Calculations on an O atom (bonded to 2 In and 2 Ga; 3.38 Å from the defect) at interstitial H (charge -1; as a hydroxyl; nearest metals Zn at 2.7 Å, In at 2.7 Å, Ga at 3.0 Å, Ga at 3.1 Å and In at 3.2 Å) in low-density a-InGaZnO4 (ρ = 5.24 g/cm³) with HSE06 on r²SCAN geometries (remark: such values missed their lab check; a learned potential made the glass; metals trap two of the electrons, and in HSE06 such forms are almost never as stable as charge +1; includes a lasting rearrangement of the glass) yield a ¹⁷O C_Q of 3.40 MHz.